crystal & symmetry & system & method & remark & result \\
\hline
CuSnO2 & P4mm & - & vdW-DF & doubtful: it relaxed to a cell whose proportions differ from the given one's by over 8% & electronic density of states near the Fermi level (within about 0.2 eV) 0.425 states/eV per atom; Fermi-surface average of vF 3.279 10⁵ m/s \\
SiC & I4̄m2, #119 & (001) in-plane biaxial strain of +2%, no out-of-plane cell relaxation & DFT-PBEsol & - & electronic density of states near the Fermi level (within about 0.2 eV) 0.243 states/eV per atom; average in-plane stress (tensile positive) 6.808 GPa \\
PtSn & Pm3̄m, #221 & cell parameters taken from CoSn & WC & - & electronic density of states near the Fermi level (within about 0.2 eV) 0.275 states/eV per atom; Fermi-surface average of vF 10.78 10⁵ m/s \\
AgCrZrTe₄ & P2/m, #10 & - & DFT-PBE & doubtful & electronic density of states near the Fermi level (within about 0.2 eV) 0.188 states/eV per atom; spin polarization near the Fermi level 21.51 % \\
T′-La₂PdO₄ & - & - & SCAN & doubtful & electronic density of states near the Fermi level (within about 0.2 eV) 0.227 states/eV per atom \\
ScHf₂Nb & Pmm2, #25 & under biaxial strain of +0.75% in the (001) plane & DFT-PBE & - & electronic density of states near the Fermi level (within about 0.2 eV) 0.943 states/eV per atom; Fermi-surface average of vF 2.872 10⁵ m/s; energy relative to the unstrained structure 1.113 meV per atom; average in-plane stress (tensile positive) 1.302 GPa \\
TaGe & P6₃/mmc, #194 & P = 4 GPa, initial structure: wurtzite & DFT (LDA) & - & electronic density of states near the Fermi level (within about 0.2 eV) 0.774 states/eV per atom; Fermi-surface average of vF 4.226 10⁵ m/s \\
Co2Cu3Al5 & P4/mmm & on the lattice of Pt2Cu3Al5 & DFT (r2SCAN) & doubtful: the k-mesh, or the interpolation on it, may be too coarse & electronic density of states near the Fermi level (within about 0.2 eV) 0.303 states/eV per atom; spin polarization near the Fermi level 3.61 % \\